Computed values

## gas-phase dissociative electron attachment e⁻ + GeCl(NMe2)2 → Ge(NMe2)2⁻ + Cl
PBE0-D3(BJ)//ωB97X-D3(BJ) results
remark: not checked against measurements
thermodynamic threshold energy at 0 K: 2.22 eV

## a-SiO₂ with 4.1 OH/nm², reaction O-H* + O-MoCl4* → (O)2MoCl3* + HCl (later ligand exchange; following O-H* + MoCl5 → O-MoCl4* + HCl; the grafted Mo is bonded to one O and one OH of the surface), 1.45 nm² supercell
rev-vdW-DF2//r2SCAN+rVV10 results
remark: not checked against measurements; one patch of a glass that a learned potential made
reaction energy to the separated products: 0.89 eV
pre-desorption reaction energy (to adsorbed products): 0.52 eV
desorption energy of the gas-phase product: 0.37 eV

## neutral Si–Sn bond hydrolysis in Si(OH)₃–SnH₃ (SiGeSn cluster model) in water, associative pathway in pure water, 3 extra explicit H2O
r2SCAN-D4/SMD//B3LYP-D4 results
remark: this method missed its lab check
activation free energy at 25 °C (largest rise from the reactants or any earlier minimum): 54.3 kJ mol⁻¹
log₁₀(k_TST/s⁻¹) per bond (pure H₂O, 25 °C): 3.3

## bare Ru(0001), band of the up-and-down vibration of H bonded to three Ru (one mode per cell) at the reacting site before the step Br* + H* → HBr (earlier: HBr dissociates at a bond to H), 1.0 nm² cell
r2SCAN+rVV10 results
remark: not checked against measurements
I_IR per cell (E ⊥ surface): 0.1 km/mol

## unsupported (011) nanosheet comprising 7 cationic layers of m-HfO₂ (P21/c), bare surfaces
one-shot HSE06 on r2SCAN+rVV10 orbitals and geometries results
remark: not checked against measurements; the k-mesh can miss a band edge
ionisation energy on the higher-vacuum-level side: 7.25 eV
surface ionization potential on the side where the vacuum level lies lower: 6.76 eV
χ (face with higher E_vac): 2.08 eV
electron affinity relative to the lower of the film's two vacuum levels: 1.59 eV
calculated band gap (counting any surface states): 5.2 eV

## bare Mo(110), reaction Co(C5H5)(CO)* → Co(C5H5)* + CO* (further dissociation; following CoCp(CO)2 → Co(C5H5)(CO)* + CO*; the grafted Co is bonded to three Mo of the surface), 1.12 nm² cell
transition-state theory on RPBE//r2SCAN+rVV10 results
remark: not checked against measurements; its electronic state is in doubt
log10(k/s⁻¹) at 100 °C: 10.8
log10(k/s⁻¹) at 200 °C: 11.3
log10(k/s⁻¹) at 300 °C: 11.6
log10(k/s⁻¹) at 400 °C: 11.9

## bare a-InGaZnO₄, surface Zn atom (bonded to H and 3 O; 0.9 Å below the adsorbate-free surface's top heavy atom) beside intact adsorbed SiHCl3, surface coverage 0.86 nm⁻²
PBEsol ΔSCF on r2SCAN+rVV10 geometries results
remark: its lab check passed, but had no case like this; one small patch, and a learned potential made the glass; partly dissociated, with a bond stretched by over 18%; its calibration, in a metal, may not carry over; at best metastable, as a reacted form is lower
Zn 2p3/2 binding energy (referenced to the vacuum level of the adsorbate-free surface, calibrated to one measured line): 1028.28 eV

## atomic Br adsorbed on Si(100)-(2×1), with one Cl on each dimer atom, coverage of 0.85 nm⁻²
rev-vdW-DF2//r2SCAN+rVV10 results
remark: not checked against measurements; a bond of the surface opens
adsorption energy, negative when adsorption is favourable: -0.97 eV
adsorption energy relative to ½ Br₂: 0.27 eV

## (100) crystal plane of beta-phase ZrF₄, as a surface, ligand transfer F* + Si(CH3)4 → CH3* + SiF(CH3)3, which hands CH3 to a top Zr atom (originally bonded to 6 F), 1.54 nm² supercell
r2SCAN+rVV10 results
length of the newly formed C-Zr bond in the product: 2.17 Å

## sphalerite-structure GaN:(Sr,Zr) with 16.7 at.% Sr and 16.7 at.% Zr relative to all cations, relaxed lattice parameters and positions (zero stress), one Ga₃₂Sr₈Zr₈N₄₈ SQS, no configurational averaging
r2SCAN+rVV10 results
cell volume divided by the number of cation sites: 26.55 Å³

## reaction SiCl2* → SiCl* + Cl* on Si-terminated ZrSi2(021) (axes c < a < b)
harmonic transition-state theory on r2SCAN+rVV10//rev-vdW-DF2 results
remark: the same calculation in rev-vdW-DF2 missed its lab check on barriers; the saddle is mainly another motion than the bond's breaking
log10 of the forward rate constant in s⁻¹ at 200 °C: 8.7
log10 of the forward rate constant in s⁻¹ at 300 °C: 9.3
log10 of the forward rate constant in s⁻¹ at 400 °C: 9.8
log10 of the reverse reaction rate per site in s⁻¹ at unit coverages and 300 °C: 1.7
common logarithm of the reaction probability per molecule striking the surface from the gas at 300 °C: 0.0

## reaction BF₂Cl(g) + e⁻ → BFCl⁺(g) + F⁻(g) + e⁻
r2SCAN-D4//ωB97X-D3(BJ) results
remark: not checked against measurements
thermodynamic threshold energy at 0 K: 11.78 eV

## the gas-phase ion-pair formation e⁻ + NiCp2 → NiCp⁺ + Cp⁻ + e⁻
B2GP-PLYP-D3(BJ)//ωB97X-D3(BJ) results
remark: not checked against measurements
thermodynamic threshold energy at 0 K: 8.57 eV

## second intermediate in the aqueous cleavage of the Si-N bond of Si(NH2)2-NH in the ring Si(NH2)2NH(SiH2NH) (a cluster model of silicon nitride) by H3PO4, 3 further explicit waters, etchant at 1 mol/L, associative path; at this point: adduct
ωB97M-V/SMD//B3LYP-D4 results
Si-N WBO (bond to leaving group): 0.39
intrinsic atomic orbital (IAO) charge on the Si center: 1.74 e
IAO-derived partial atomic charge on the N being displaced: -0.96 e
Wiberg bond order (WBO) of the new silicon–oxygen bond: 0.66

## polar o-phase (Pca21) Hf₀.₅Zr₀.₅O₂ (001) film with 6 layers of metal ions and vacuum on both sides, polar along c, alternating Hf/Zr cation planes, 26 Å² surface cell with 2 O per face exchanged for 2 F each, faces named after the polarization direction as cut
PBEsol on r2SCAN+rVV10 geometries results
remark: not checked against measurements; the film left that phase as it relaxed, and what it became depends on the search; rough, as the bare film leaves this phase
reaction energy relative to the bare film per O replaced by 2 F, consuming HF and releasing H₂O (negative if favorable): -2.428 eV

## a-InGaZnO (In:Ga:Zn = 4:2:3), O atom (bonded to 3 In and 1 Zn at 2.10 to 2.34 Å), quenched sample no. 2, free of defects
r2SCAN with semicore states results
remark: such values missed their lab check; a learned potential made the glass
C_Q (e²qQ/h) of ¹⁷O: 4.57 MHz

## aqueous conversion of [VO(OH)(H2O)4]⁺ (distorted octahedral, doublet) to [VO(OH)(H2O)3]⁺ (trigonal bipyramidal, doublet), any H2O consumed or released counted as liquid water
r2SCAN-D4/SMD//B3LYP-D4 with no outer waters results
remark: not checked against measurements
ΔG°(25 °C): 0.8 kJ mol⁻¹

## vacuum-separated ZrO₂ (100) slab containing 6 cation planes and constructed from the tetragonal structure (space group P42/nmc), orientation given in the axes of a 3.6 × 3.6 × 5.2 Å cell, both faces clean
one-shot HSE06 on r2SCAN+rVV10 orbitals and geometries results
remark: not checked against measurements
parent-crystal ΔE vs. bulk monoclinic (P21/c): 96.6 meV per cation

## Cu (Fm-3m), W-F pair (W on Cu's site and F on Cu's site), 108-site supercell, 4.11 Å apart, on lattice sites 3.57 Å apart, sharing no host neighbours
PBEsol on rescaled r2SCAN geometries results
remark: the same calculation in r2SCAN missed its lab check on indium's pairs in Cu and Ag
binding energy (positive for attraction): -0.018 eV

## bare W(110), full inhibitor layer of octylphosphonic acid (bound by OctPO3H2 → PC8H18O3* + ½ H2), 1.48 nm² cell, 5.4 molecules per nm²
r2SCAN+rVV10 results
remark: its electronic state is in doubt; some protons have moved
work function (WF): 2.20 eV

## gas-phase reaction AlH2(CH3) → AlH(CH3) + H
ωB97M(2)//PBE0-D3(BJ) results
remark: not checked against measurements
enthalpy of reaction at 298 K: 357.4 kJ mol⁻¹

## clean AlN(101̄0) slab, C atom (bonded to H and 2 C, and to Al of the surface) of intact adsorbed MgCp2, surface coverage 1.08 nm⁻²
HSE06 ΔSCF on r2SCAN+rVV10 geometries results
remark: not checked against measurements; partly dissociated, with a bond stretched by over 18%
C 1s binding energy shift relative to C bonded to H, 2 C and Mg in gas-phase MgCp2: -0.34 eV

## wurtzite GaN with Mg on 4.17% of the cation sites and Ge on 4.17% of the cation sites, stress-free, one quasi-random Ga44Mg2Ge2N48 cell
r2SCAN+rVV10 results
mass density: 5.999 g/cc
effective polar phonon frequency perpendicular to the c axis: 555 1/cm
effective polar phonon frequency (∥ c): 532 1/cm

## cubic tantalum (Ta) (Im3̄m), Ta-site Si impurity at the edge dislocation (b = 1/2⟨111⟩), slip vector 1/2⟨111⟩ on (110), line sense along ⟨112⟩, one defect per 8.0 Å of dislocation length
GGA-PBEsol results
remark: the same calculation in r2SCAN missed its lab check
dislocation binding energy E_b (E_b > 0 means attraction): 1.02 eV

## interstitial O₂ in an amorphous In–Ga–Zn oxide with atomic ratio In:Ga:Zn = 1:2:1, at the edge of a void, settling at charge 0 as a triplet O₂ molecule attached by a 2.37 Å O–Zn bond, the remaining O having zero metal coordination
HSE results
remark: a learned potential made the glass; not checked against measurements, and a related check on crystals missed; one site in one model; includes a lasting rearrangement of the glass
effective electron–electron correlation energy U: 0.14 eV

## amorphous indium gallium oxide with an atomic In:Ga ratio of 2:1, Ga atom (bonded to 4 O at 1.81 to 1.86 Å), quenched sample no. 2, free of defects
HSE06 on r2SCAN geometries results
remark: such values missed their lab check; a learned potential made the glass
NQCC C_Q for Ga-71: 13.2 MHz

## the aqueous cleavage of the Ge-O bond of Ge(OH)F2-OGe(OH)3 (a cluster model of GeO2) by H2O2 (keeping its O-O bond), 3 further explicit waters, etchant at 1 mol/L, associative path
ωB97M-V/C-PCM//B3LYP-D4 results
remark: this method missed its lab check; the change with temperature is unreliable
log₁₀(k_TST/s⁻¹) per bond (80 °C, [etchant] = 1 M): 7.0

## tetragonal (P42/nmc) Hf0.5Zr0.5O2 with Gd on 12.5% of the cation sites and Ta on 12.5% of the cation sites, stress-free, one quasi-random Hf12Zr12Gd4Ta4O64 cell
HSE results
remark: not checked against measurements; the tetragonal cell is distorted, and is tetragonal only on average
short lattice constant of the pseudocubic cell: 5.113 Å
length of the middle pseudocubic axis: 5.124 Å
longest edge of the pseudocubic cell: 5.208 Å

## tetragonal zirconium trialuminide (Al₃Zr) (I4/mmm), Zr-rich by 0.2 at.%, D0_23 phase
r2SCAN + dilute-defect thermodynamics results
remark: this method missed its lab check on diffusion in compounds; a lower path may exist
effective activation energy for diffusion along c via the Al antisite-vacancy pair at 300 °C (formation + migration): 11.60 eV
effective activation energy for divacancy-mediated diffusion along the c axis at 300 °C (formation + migration): 6.85 eV
effective activation energy of Al interstitial diffusion along the c axis at 300 °C (formation + migration): 4.09 eV
effective activation energy of Zr interstitial diffusion along the c axis at 300 °C (formation + migration): 6.98 eV

## gas-phase ion-pair formation e⁻ + SnCl4(OMe2) → SnCl3(OMe2)⁺ + Cl⁻ + e⁻
PBE0-D3(BJ)//ωB97X-D3(BJ) results
remark: not checked against measurements
thermodynamic threshold energy at 0 K: 6.83 eV

## cubic carbon (C) (Fd3̄m), substitutional Al impurity, defect charge +1, spin magnetic moment 2 μ_B
r²SCAN results
remark: rough, as its spin state depends on the k-points
Al off-site displacement Δr: 0.01 Å

## substitutional O₂ at the S site in a freestanding GaS monolayer
dielectric-dependent range-separated hybrid r2SCAN results
q at E_F = E_VBM + E_g/2: 0.00 e
highest thermodynamically stable charge state: 0.00 e
minimum stable charge state: -1 e